Calculated properties

monolayer SnSe (SnS type), strained by -2% along armchair and clamped along zigzag, atoms relaxed from a polar structure by r2SCAN (remark: not checked against measurements) → armchair-direction cell parameter 4.516 angstrom, lattice constant along the zigzag (ZZ) axis 4.158 angstrom, vertical distance between the topmost and bottommost atoms 2.93 angstrom, off-centre shift of the cations in the armchair direction 0.387 angstrom, in-plane P_2D 322 pC/m, effective charge per metal atom averaged over the polar displacement 4.9 e
monolayer GeS (SnS type), strained by +4% along armchair and clamped along zigzag, atoms relaxed from a polar structure by r2SCAN (remark: not checked against measurements) → armchair-direction cell parameter 4.878 angstrom, lattice constant along the zigzag (ZZ) axis 3.535 angstrom, vertical distance between the topmost and bottommost atoms 2.59 angstrom, off-centre shift of the cations in the armchair direction 0.836 angstrom, in-plane P_2D 569 pC/m, effective charge per metal atom averaged over the polar displacement 3.7 e
monolayer SnTe (SnS type), with +4% strain applied along zigzag at constant armchair lattice parameter, initialized polar and then relaxed by r2SCAN+rVV10 (remark: not checked against measurements; another form is lower than the polar one) → armchair-direction cell parameter 4.605 angstrom, lattice constant along the zigzag (ZZ) axis 4.681 angstrom, vertical distance between the topmost and bottommost atoms 2.98 angstrom, off-centre shift of the cations in the armchair direction 0.277 angstrom, in-plane P_2D 230 pC/m, effective charge per metal atom averaged over the polar displacement 5.6 e